Q: What does r²SCAN+rVV10 shifted to the HSE06 gap give for Hg₂ReBr₈ (C2/m, no. 12)?
A: The calculated excess of the optical onset over the energy gap is 0.05 eV.

Task: estimate the r²SCAN result for the 197Au nuclear gamma resonance (NGR) spectrum of ScAu (Cmcm, no. 63).
Answer: ΔE_Q(Au) 2.79 mm/s, principal EFG component V_zz at the Au site 26.3 ×10²¹ V/m² and Au-site field-gradient asymmetry parameter 0.08

Task: estimate the r²SCAN result for a complex of an O-site vacancy and a N substitutional on O (VO–NO) in rhombohedral lanthanum aluminate (remark: N_O–v_O(+5) may not be converged).
Answer: metastable (+5/+4) level relative to the valence band maximum 0.02 eV

Task: estimate the r²SCAN+rVV10 result for KAu2UI8 (P-1).
Answer: principal EFG component V_zz at the Au site -27.2 ×10²¹ V/m² and Au-site field-gradient asymmetry parameter 0.69

Task: estimate the r²SCAN + spin-orbit coupling result for TaMn2Ga5 (I4/mmm).
Answer: MAE density 0.27 MJ/m³, MAE 0.099 meV per magnetic atom, μ₀H_a 1.1 T, dimensionless magnetic hardness (κ) 0.97 and theoretical limit of the magnetic energy product (BH)_max 72 kJ/m³

Q: What does r²SCAN give for La₂CrO₆ (C2/c, no. 15) (evaluated at temperature T = 300 K)?
A: The phonon thermal conductivity along the a axis is 1.8 W m-1 K-1, the lattice thermal conductivity κ_l in the b direction is 2.7 W m-1 K-1 and the κ_L,c is 3.0 W m-1 K-1.

Task: estimate the r²SCAN with HSE06 band edges result for Co on Sb's site in Ba2BiSbO6 (C2/m) (in the growth that favours it most) (remark: further charges may be stable).
Answer: ΔH_f (E_F = E_VBM + E_g/2) 0.26 eV

Q: What does HSE06 + spin-orbit coupling give for AgCu₂SbS₄ (I4̄2m, no. 121)?
A: The intrinsic S at T = 600 K (DOS scattering model) is -608 μV K⁻¹ and the intrinsic S at T = 900 K (DOS scattering model) is -402 μV K⁻¹.

Q: What does HSE06 + spin-orbit coupling give for holes in the valence band of tetragonal chalcocite (copper(I) sulfide)?
A: The maximum S²σ/τ at 300 K is 22 ×10¹⁰ W/(m K² s), the maximum S²σ/τ at 600 K is 43 ×10¹⁰ W/(m K² s) and the maximum S²σ/τ at 900 K is 58 ×10¹⁰ W/(m K² s).

Q: What does r²SCAN give for Zr3PtCu2Al3 (P-62m)?
A: The principal EFG component V_zz at the Pt site is -12.9 ×10²¹ V/m² and the Pt-site field-gradient asymmetry parameter is 0.00.

Q: What does DD-RSH-CAM give for a Ta substitutional on Ge (TaGe) in zinc-blende Ge₀.₅Si₀.₅?
A: The zero-phonon line for hole capture in charge state -1 is 0.52 eV, the relaxation energy for hole capture in charge state -1 is 0.12 eV, the average phonon energy for hole capture in charge state -1 is 35 meV, the emission peak energy for radiative hole capture in charge state -1 is 0.40 eV and the PL band width W(300 K) for hole capture by the -1 state is 0.19 eV.

Task: estimate the r²SCAN + spin-orbit coupling result for FeNi₄Ga (C2/m, no. 12).
Answer: orbital moment μ_L of Fe for b-axis magnetisation 0.043 μ_B and orbital moment of Fe with magnetisation in the [1 0 0.04] direction 0.056 μ_B

Q: What does r²SCAN give for CrFeRuGa (Imm2, no. 44)?
A: The E_f is -0.07 eV/atom.

Q: What does r²SCAN give for CaAu₂ZnAl (I4̄m2, no. 119)?
A: The principal EFG component V_zz at the Au site is -14.1 ×10²¹ V/m² and the Au-site field-gradient asymmetry parameter is 0.51.

Q: What does r²SCAN give for Au₆GaGe₂ (C2/m, no. 12)?
A: The Ge-site field-gradient asymmetry parameter is 0.26.

Q: What does r²SCAN + spin-orbit coupling give for Mn₂Ni₂IrPtAl₂ (P4̄m2, no. 115)?
A: The orbital magnetic moment of platinum with spins along the a axis is 0.036 μ_B and the orbital magnetic moment of aluminum with spins along the a axis is -0.004 μ_B.

Task: estimate the r²SCAN result for cobalt triantimonide skutterudite (evaluated at temperature T = 300 K).
Answer: median mean free path of heat-carrying phonons 200 nm, v_median of heat-carrying phonons 2.5 km s⁻¹ and median τ of heat-carrying phonons 65 ps

Q: What does r²SCAN + spin-orbit coupling give for ordered FeGa₀.₅Al₀.₅ (I4/mmm, no. 139)?
A: The MAE density is 0.016 MJ/m³ and the MAE is 0.0025 meV per magnetic atom.

Task: estimate the r²SCAN+rVV10 result for the tetragonal NbP(001)/hexagonal BaAgSb(101̄0) interface (remark: this method failed a lab check: work of separation).
Answer: W_sep 1.06 J m⁻²

Task: estimate the r²SCAN+rVV10 result for Cs2PbNp2Se6 (C2/m).
Answer: Bader partial charge averaged over Cs sites 0.80 e, Bader partial charge averaged over Pb sites 0.95 e, Bader partial charge averaged over Np sites 1.91 e and Bader partial charge averaged over Se sites -1.06 e

Q: What does r²SCAN + spin-orbit coupling give for electrons in the conduction band of Ca₄Cu₃Zn₂P₅ (P6₃/mmc, no. 194) (remark: The undoped crystal's own electrons and holes change the coefficient by 10 μV/K or more up to 10¹⁹ per cm³ at 300 K, up to 10²⁰ at 600 K and up to 10²⁰ at 900 K, and the second set's often at heavier doping and lower temperature too. Those values, of which some even have their sign reversed, hang on the gap, and on giving electrons and holes the same relaxation time. r2SCAN usually makes a gap too narrow. HSE06 gives these bands a gap of 0.59 eV)?
A: The peak relaxation-time-normalized power factor at 300 K with S at least 100 μV K⁻¹ in absolute value is 11 ×10¹⁰ W/(m K² s).

Task: estimate the HSE06 result for Ni on Si's site in amorphous SiO2 (mean over sites) (remark: this method missed its lab check; a learned potential made the glass; HSE06 spreads holes too much in silica; often inside a band).
Answer: vertical charge transition level above the VBM, charge 0 to +1 -0.27 eV and E_CBM − ε_vert(0→+1) 7.77 eV

Task: estimate the HSE06 + spin-orbit coupling result for electrons in Ge3TeSe2 (P3m1).
Answer: maximum S²σ/τ at 300 K 16 ×10¹⁰ W/(m K² s), maximum S²σ/τ at 600 K 61 ×10¹⁰ W/(m K² s) and maximum S²σ/τ at 900 K 120 ×10¹⁰ W/(m K² s)

Q: What does r²SCAN give for the 197Au nuclear gamma resonance (NGR) spectrum of UAuGa (P6₃/mmc, no. 194)?
A: The ΔE_Q(Au) is 0.31 mm/s, the principal EFG component V_zz at the Au site is 2.92 ×10²¹ V/m² and the Au-site field-gradient asymmetry parameter is 0.17.